At the PET-OMat-S (machine-learned potential) level, InBPAs(11-20) (P3m1) (5.6 Å film) shows a surface energy of 0.32 J m⁻².
According to PBEsol, NbSi$_{2}$C$_{3}$(11-20) (P3m1) (6.3 Å film) has a surface energy of 2.16 J m⁻².
According to MACE-MPA-0+D3(BJ) (machine-learned potential), BaHgO$_{2}$(11-20) (R-3m) (4.2 Å film) has a surface energy of 0.49 J m⁻².
According to PBEsol, chalcopyrite silver indium sulfide(110) (I-42d) (6.2 Å film) has a surface energy of 0.42 J m⁻².